Calculated properties

methylated amorphous SiO2 (a model of SiOCH), with 2.8 Si-CH3 and 1.4 OH per nm², reaction O-H* + Ru(EtCp)2 → O-Ru(EtCp)* + EtCpH (Ru(EtCp)2 = bis(ethylcyclopentadienyl)ruthenium) at a full inhibitor layer of benzoic acid (bound by PhCOOH + OH* → C7H5O2* + H2O; 0.7 per nm²), 1.45 nm² cell by r²SCAN+rVV10 (remark: not checked against measurements; an unconfirmed saddle; one patch of a glass that a learned potential made; the slab may have a lower form) → ΔETS (vs. separated reactants) 1.69 eV, ETS − EIS, with the adsorbed state as initial state (IS) 2.49 eV, ΔETS = ETS(with inhibitor) − ETS(without inhibitor), best site on each surface 0.51 eV